First-principles data

Fe7Ti5O18 in P1, element: Fe by PBEsol+U+V => mean linear-response U 6.99 eV, average intersite interaction V with the ligands from linear-response theory 0.95 eV, fraction of d character at the top of the valence band in PBEsol+U+V 26 %
tetragonal palladous oxide in P4₂/mmc, element: Pd by PBEsol+U+V => mean linear-response U 7.30 eV, average intersite interaction V with the ligands from linear-response theory 1.01 eV, fraction of d character at the top of the valence band in PBEsol+U+V 55 %